DFT results

According to r2SCAN+U, monoclinic nickel vanadium oxide NiV<sub>2</sub>O<sub>6</sub> (space group C2/c) has a width of the fully spin-polarized energy window below the VBM of 0.09 eV and a fully spin-polarised energy range at the bottom of the conduction band of 0.01 eV.